Calculated properties

At the LDA (VWN) level, a 2D sheet of GaSe shows a theoretical energy band gap of 1.9 eV.
At the PBE+D3(BJ) level, a sheet of MoSTe (two layers, parallel, S over a hollow) shows a theoretical energy band gap of 0.0 eV.
At the MS2 level, monoclinic Zr4CN3 [C2/m] shows a theoretical energy band gap of 0.0 eV.
According to LDA, orthorhombic SiGe [Pmma] ((2,2) superlattice) has a theoretical energy band gap of 0.3 eV. Experiment gives Si0.5Ge0.5 (alloy, amorphous) an optical gap of 1.45 eV (film, hydrogenated a-Si,Ge:H, about 50 at.% Ge, glow discharge, Tauc plot).